We ran HSE06 on Ni2Cu3 (space group Immm) (biaxially strained by +2% in the (100) plane) and found that its magnetic moment is 0.35 μB per atom.